Hf0.5Zr0.5O2:(La,H) in the polar Pca2₁ phase, 6.25% cation-site La and 3.12% anion-site H, stress-free, one quasi-random Hf15Zr15La2O62H2 cell, uniform polarization reversal with the polar and spacer layers swapping roles; r2SCAN+rVV10 (remark: the band's highest image may be no saddle; another path to the same state is lower); transition-state cell volume normalized per cation site: 36.35 Å^3; calculated VBM–CBM gap (at the transition state): 4.8 eV
layered hexagonal (held flat) GaN with Be on 8.33% of the cation sites and Ge on 8.33% of the cation sites, stress-free, one quasi-random Ga40Be4Ge4N48 cell; r2SCAN+rVV10; crystal volume per cation-sublattice site: 21.72 Å^3; c/a ratio: 1.462
layered hexagonal (flat-constrained) AlN anion-doped with O on 6.25% of anion sites and charge-compensated by vacancies on 2.08% of cation sites, clamped to the wurtzite phase's (0001) plane at +3% biaxial strain, Al47N45O3 cell; r2SCAN+rVV10; crystal volume per cation-sublattice site: 18.75 Å^3; c/a ratio: 1.325; σ∥ (mean in-plane stress, tensile positive): -14.3 GPa
hafnium-doped wurtzite Al0.75Sc0.25N (6.25% of the cation sites) with 2.08% compensating cation vacancies, (0001) film at +1% biaxial strain, one quasi-random Al32Sc12Hf3N48 cell, lowest unconstrained path found for polarization reversal in 48 formula units; r2SCAN+rVV10; transition-state cell volume normalized per cation site: 22.94 Å^3; c/a ratio at the transition state: 1.466; calculated VBM–CBM gap (at the transition state): 2.9 eV
wz-GaN:Mg,Ti with 16.7% Mg and 16.7% Ti as percentages of all cation sites, (0001) film at +2% biaxial strain, one quasi-random Ga32Mg8Ti8N48 cell, uniform polarization reversal through the layered hexagonal structure; r2SCAN+rVV10; transition-state cell volume normalized per cation site: 21.87 Å^3; c/a ratio at the transition state: 1.414; calculated VBM–CBM gap (at the transition state): 1.2 eV
antipolar o-phase (Pbca) of Hf0.5Zr0.5O2 in which C replaces 3.12% of the host anions and charge-balancing vacancies take up 3.12% of the O sublattice, stress-free, one quasi-random Hf16Zr16C2O60 cell; r2SCAN+rVV10; crystal volume per cation-sublattice site: 33.49 Å^3
Ti-alloyed polar Pca2₁ Hf0.25Zr0.75O2 with Ti on 6.25% of cation sites, stress-free, one quasi-random Zr23Hf7Ti2O64 cell, uniform polarization reversal with oxygen crossing the cation planes, through Pbcm; r2SCAN+rVV10; transition-state cell volume normalized per cation site: 32.60 Å^3; calculated VBM–CBM gap (at the transition state): 3.6 eV
cerium-doped wurtzite Zn0.67Mg0.33O (4.17% of the cation sites) with 4.17% compensating cation vacancies, stress-free, one quasi-random Zn28Mg16Ce2O48 cell, uniform polarization reversal through the layered hexagonal structure; r2SCAN+rVV10; transition-state cell volume normalized per cation site: 22.77 Å^3; c/a ratio at the transition state: 1.311; calculated VBM–CBM gap (at the transition state): 1.4 eV
wz-AlN:Ga,Lu with 12.5% Ga and 12.5% Lu as percentages of all cation sites, stress-free, one quasi-random Al36Ga6Lu6N48 cell, lowest unconstrained path found for polarization reversal in 48 formula units; r2SCAN+rVV10; transition-state cell volume normalized per cation site: 22.77 Å^3; c/a ratio at the transition state: 1.616; calculated VBM–CBM gap (at the transition state): 3.5 eV
antipolar o-phase (Pbca) of ZrO2 in which C replaces 3.12% of the host anions and charge-balancing vacancies take up 3.12% of the O sublattice, stress-free, Zr32C2O60 cell; r2SCAN+rVV10; crystal volume per cation-sublattice site: 33.89 Å^3
ZrO2:(Mg,Mo) in the polar Pca2₁ phase, on 6.25% and 6.25% of cation sites respectively, stress-free, one quasi-random Zr28Mg2Mo2O64 cell, uniform polarization reversal with the polar and spacer layers swapping roles; r2SCAN+rVV10 (remark: the band's highest image may be no saddle; another path to the same state is lower); transition-state cell volume normalized per cation site: 36.22 Å^3; calculated VBM–CBM gap (at the transition state): 2.6 eV
rock salt AlN with Sr on 12.5% of the cation sites and Ti on 12.5% of the cation sites, stress-free, one quasi-random Al36Sr6Ti6N48 cell; r2SCAN+rVV10; crystal volume per cation-sublattice site: 20.11 Å^3
polar orthorhombic (Pca21) Hf0.5Zr0.5O2 with Sr on 3.12% of the cation sites and compensating vacancies on 1.56% of the O sites, (001) film at +3% biaxial strain, one quasi-random Zr16Hf15SrO63 cell, uniform polarization reversal with the polar and spacer layers swapping roles; r2SCAN+rVV10; transition-state cell volume normalized per cation site: 35.40 Å^3; calculated VBM–CBM gap (at the transition state): 3.9 eV
non-polar orthorhombic (Pbcn) HfO2 with Y on 6.25% of the cation sites and compensating vacancies on 1.56% of the O sites, clamped to the polar phase's (001) plane at -3% biaxial strain, in its own lowest orientation, one quasi-random Hf30Y2O63 cell; r2SCAN+rVV10; crystal volume per cation-sublattice site: 35.75 Å^3; σ∥ (mean in-plane stress, tensile positive): -6.8 GPa
ZrO2 (polar orthorhombic Pca2₁) doped with Ga on 6.25% of the cation sublattice and charge-balanced by vacancies on 1.56% of O sites, clamped to the polar phase's (111) plane at 0% biaxial strain, in its own lowest orientation, one quasi-random Zr30Ga2O63 cell; r2SCAN+rVV10; crystal volume per cation-sublattice site: 33.70 Å^3; σ∥ (mean in-plane stress, tensile positive): -0.3 GPa
NaCl-type AlN with 12.5% Be and 12.5% Sn substitution on the cation sublattice, stress-free, one quasi-random Al36Be6Sn6N48 cell; r2SCAN+rVV10; crystal volume per cation-sublattice site: 17.42 Å^3
HfO2 (polar orthorhombic Pca2₁) doped with Sc on 6.25% of the cation sublattice and charge-balanced by vacancies on 1.56% of O sites, (111) film at +3% biaxial strain, one quasi-random Hf30Sc2O63 cell, uniform polarization reversal with oxygen crossing the cation planes, through Pbcm; r2SCAN+rVV10; transition-state cell volume normalized per cation site: 33.74 Å^3; calculated VBM–CBM gap (at the transition state): 3.9 eV
wz-AlN:Sr,Hf with 25% Sr and 25% Hf as percentages of all cation sites, stress-free, one quasi-random Al24Sr12Hf12N48 cell, uniform polarization reversal through the layered hexagonal structure; r2SCAN+rVV10; transition-state cell volume normalized per cation site: 26.70 Å^3; c/a ratio at the transition state: 1.213; calculated VBM–CBM gap (at the transition state): 1.6 eV
polar orthorhombic (Pca21) HfO2 with Al on 12.5% of the cation sites and compensating vacancies on 3.12% of the O sites, (111) film at -2% biaxial strain, one quasi-random Hf28Al4O62 cell, uniform polarization reversal with oxygen crossing the cation planes, through Pbcm; r2SCAN+rVV10 (remark: a more distorted form of the stress-free polar phase is lower); transition-state cell volume normalized per cation site: 31.26 Å^3; calculated VBM–CBM gap (at the transition state): 3.7 eV
yttrium and phosphorus co-doped o-HfO2 (Pbcn), dopant contents 3.12% Y and 3.12% P of cation sites, stress-free, one quasi-random Hf30YPO64 cell; r2SCAN+rVV10; crystal volume per cation-sublattice site: 36.26 Å^3
Hf0.5Zr0.5O2 (polar orthorhombic Pca2₁) doped with Mg on 6.25% of the cation sublattice and charge-balanced by vacancies on 3.12% of O sites, (001) film at +2% biaxial strain, one quasi-random Hf15Zr15Mg2O62 cell, lowest unconstrained path found for polarization reversal in 32 formula units; r2SCAN+rVV10; transition-state cell volume normalized per cation site: 34.51 Å^3; calculated VBM–CBM gap (at the transition state): 4.6 eV
Hf0.5Zr0.5O2 in the tetragonal P42/nmc phase with S at an anion-site fraction of 1.56%, stress-free, one quasi-random Hf16Zr16O63S cell; r2SCAN+rVV10; crystal volume per cation-sublattice site: 34.00 Å^3
Ca-substituted wurtzite ZnO (25% cation-site substitution), (0001) film at -2% biaxial strain, one quasi-random Zn36Ca12O48 cell, uniform polarization reversal through the layered hexagonal structure; r2SCAN+rVV10; transition-state cell volume normalized per cation site: 21.54 Å^3; c/a ratio at the transition state: 1.380; calculated VBM–CBM gap (at the transition state): 2.0 eV
polar orthorhombic (Pca21) HfO2 with In on 6.25% of the cation sites and compensating vacancies on 1.56% of the O sites, (111) film at -2% biaxial strain, one quasi-random Hf30In2O63 cell, lowest unconstrained path found for polarization reversal in 32 formula units; r2SCAN+rVV10; transition-state cell volume normalized per cation site: 33.05 Å^3; calculated VBM–CBM gap (at the transition state): 4.2 eV